Simulation summary

| compound | space group | system | functional | remark | result |
|---|---|---|---|---|---|
| Cs$_{2}$PdBiSb | #38 | m/n superlattice, m = 1, n = 1 | SevenNet-0+D3(BJ) (machine-learned potential) | - | frequency of the highest optical mode at Γ in the computed cell 194.9 cm⁻¹ |
| ordered PbCd$_{0.5}$Hg$_{0.5}$S$_{1.5}$Se$_{0.5}$ | #160 | m/n superlattice, m = 1, n = 1 | MACE-MPA-0 (machine-learned potential) | - | frequency of the highest optical mode at Γ in the computed cell 227.8 cm⁻¹ |
| MgCoPtSi2 | C2/m | 1 + 1 superlattice | PET-OMat-S (machine-learned potential) | - | frequency of the highest optical mode at Γ in the computed cell 392.7 cm⁻¹ |
| YbPt2As2 | Fmmm | - | PET-OMat-S (machine-learned potential) | - | frequency of the highest optical mode at Γ in the computed cell 253.0 cm⁻¹ |
| Sn$_{4}$SPoTe$_{2}$ | #42 | - | PET-MAD-S 1.6 (machine-learned potential) | - | frequency of the highest optical mode at Γ in the computed cell 210.5 cm⁻¹ |
| Th$_{2}$CuAgP$_{2}$O$_{2}$ | #115 | - | SevenNet-l3i5 (machine-learned potential) | - | frequency of the highest optical mode at Γ in the computed cell 413.3 cm⁻¹ |
| HgGeSe | Pmmn | - | PET-OMAD-S+D3(BJ) (machine-learned potential) | - | frequency of the highest optical mode at Γ in the computed cell 191.5 cm⁻¹ |
| PdAgAuSe | #38 | m/n superlattice, m = 1, n = 1 | PET-OMAD-S (machine-learned potential) | - | frequency of the highest optical mode at Γ in the computed cell 248.3 cm⁻¹ |
| Ag2ZnCdInGa | Pm | 1 + 1 superlattice | MACE-MPA-0 (machine-learned potential) | doubtful: it relaxed to a cell whose proportions differ from the given one's by over 8% | frequency of the highest optical mode at Γ in the computed cell 133.5 cm⁻¹ |
| MgZrNi4 | F-43m | - | PBEsol | - | frequency of the highest optical mode at Γ in the computed cell 360.4 cm⁻¹; Voigt-Reuss-Hill Poisson ratio ν$_{VRH}$ 0.296; longitudinal wave speed c$_{L}$ in a polycrystal 6.073 km/s; speed of sound (shear waves, polycrystal) 3.267 km/s; θ$_{D}$^el 462.4 K |
| BiSbTe$_{2}$Se$_{2}$ | #8 | m/n superlattice, m = 1, n = 1 | PET-MAD-S 1.6 (machine-learned potential) | - | frequency of the highest optical mode at Γ in the computed cell 205.9 cm⁻¹ |
| AuGaS2 | I-42d | - | PET-MAD-S 1.6 (machine-learned potential) | - | frequency of the highest optical mode at Γ in the computed cell 352.6 cm⁻¹ |
| ordered Ba$_{0.5}$Sr$_{0.5}$CuSi$_{2}$ | #38 | m/n superlattice, m = 1, n = 1 | MACE-MPA-0 (machine-learned potential) | - | frequency of the highest optical mode at Γ in the computed cell 339.3 cm⁻¹ |
| Pb$_{3}$SnSe$_{2}$S$_{2}$ | #25 | m/n superlattice, m = 1, n = 1 | PBEsol | - | frequency of the highest optical mode at Γ in the computed cell 196.1 cm⁻¹ |
| Li$_{4}$CaPbP$_{2}$H$_{2}$ | #38 | m/n superlattice, m = 1, n = 1 | SevenNet-0 (machine-learned potential) | - | frequency of the highest optical mode at Γ in the computed cell 953.5 cm⁻¹ |
| UCo2Pt2Sn | Imm2 | 1 + 1 superlattice | PET-OMat-S (machine-learned potential) | - | frequency of the highest optical mode at Γ in the computed cell 275.6 cm⁻¹ |
| ordered Ba$_{0.5}$Sr$_{0.5}$NiS$_{3}$ | #187 | m/n superlattice, m = 1, n = 1 | PET-OMat-S (machine-learned potential) | - | frequency of the highest optical mode at Γ in the computed cell 338.9 cm⁻¹ |
| IrCd$_{4}$ | #68 | - | PET-OMat-S (machine-learned potential) | - | frequency of the highest optical mode at Γ in the computed cell 170.2 cm⁻¹ |
| MgVIrZn | F-43m | - | SevenNet-0 (machine-learned potential) | - | frequency of the highest optical mode at Γ in the computed cell 258.4 cm⁻¹ |